Simulation summary

Crystal  Case  Method  Remark  Result
clean W(110)  surface W atom (bonded to 10 W, and to Cl and Si of the adsorbate; 0.1 Å above the adsorbate-free surface's top heavy atom; one of 5 alike) beside reacted Si2Cl6 (split into ClSi (on W), Cl2Si (on W) and 3 × Cl (on W)), adsorption density 0.88 nm⁻²  r2SCAN+rVV10  other products may be lower  min. W-W bond distance 2.70 Å; maximum bond distance r_max(W–W) 3.23 Å; d(W–Cl_ads) 2.58 Å; d(W–Si_ads) 2.83 Å
β-Si3N4(0001) with 6.0 NH2 and 6.0 NH per nm²  Si atom (in C2H7NSi; bonded to H and N, and to 2 N of the surface) of the adsorbed product of the step N-H* + N-SiH(NMe2)2* → (N)2SiH(NMe2)* + HNMe2 (earlier: SiH(NMe2)3 binds at N-H and loses NMe2 as HNMe2), coverage 0.67 per nm²  r2SCAN on r2SCAN+rVV10 geometries  the product may have lower forms  Q_Bader of Si (ground state) 2.97 e; Bader charge of Si with the core hole (hole charge included) 2.70 e; extra electrons in the adsorbate's Bader volumes with the core hole relative to the ground state (overestimate of charge transfer) 0.61
Pca2_1 Hf₀.₅Zr₀.₅O₂:Sn with 6.25% Sn on the cation sublattice and 1.56% uncompensated O vacancies on the O sublattice  σ = 0, Hf₁₅Zr₁₅Sn₂O₆₃ SQS (one configuration), monodomain, direction 1 = longest axis, direction 3 = +P defined from the fluorite structure  LDA  not checked against measurements  piezoelectric tensor component d33 -2.7 pm/V; piezoelectric tensor component d31 -1.9 pm/V; piezoelectric tensor component d32 -2.7 pm/V; piezoelectric tensor component d15 -2.4 pm/V; piezoelectric tensor component d24 8.2 pm/V; effective piezoelectric coefficient d33,f of a clamped film along c -4.25 pm/V
Cl-covered Si(111)  reaction SiH2(g) + Cl* → SiH2Cl* (insertion in a surface bond) at a surface Si atom, 1.15 nm² cell  r2SCAN+rVV10  a structure isn't fully relaxed; other bonds change too; the saddle covers only part of the step; the saddle may be that of another motion  difference in zero-point energy between the transition state and the separated reactants 0.10 eV
RhF4 adsorbed on Al/Rh-terminated RhAl(110)  -  optB88-vdW//rev-vdW-DF2  the same calculation in rev-vdW-DF2 missed its lab check on binding energies  Gibbs adsorption energy within the harmonic approximation at 200 °C and 10 Pa -5.42 eV; Gibbs adsorption energy within the harmonic approximation at 300 °C and 10 Pa -5.13 eV; Gibbs adsorption energy within the harmonic approximation at 400 °C and 10 Pa -4.84 eV
amorphous Si2N2O with 1.7 NH2, 3.4 OH and 3.4 NH per nm²  reaction O-H* + Hf(NMe2)4 → O-Hf(NMe2)3* + HNMe2 (with further changes of bonds; Hf(NMe2)4 = tetrakis(dimethylamido)hafnium), 1.18 nm² cell  rev-vdW-DF2//r2SCAN+rVV10  r2SCAN+rVV10 missed its lab check on barriers; crowded by its periodic images; its edge-sharing tetrahedra may be unusually reactive; one patch of a glass that a learned potential made; the adsorbed molecule has a nearly broken bond; the slab has a lower form  surface reaction barrier starting from the adsorbed state -0.03 eV
amorphous In-Ga-Zn oxide (In:Ga:Zn = 2:1:2)  Zn atom (bonded to 5 O; 3.92 Å from the defect) at an O vacancy holding one H (charge +1; as H on metal; the missing O was bonded to 2 In and 2 Zn; nearest metals In at 2.1 Å, In at 2.3 Å, Zn at 2.5 Å, Zn at 3.1 Å and In at 3.7 Å)  LAK on r2SCAN geometries  such values missed their lab check; a learned potential made the glass  QCC C_Q for Zn-67 26.1 MHz
a-In–Ga–Zn–O with cation ratio In:Ga:Zn = 1:1:2  O atom (bonded to 1 In, 1 Ga and 1 Zn at 1.79 to 2.13 Å), melt-quench model no. 2, without defects  HSE06 on r2SCAN geometries  such values missed their lab check; a learned potential made the glass  nuclear quadrupole coupling constant C_Q of ¹⁷O 5.88 MHz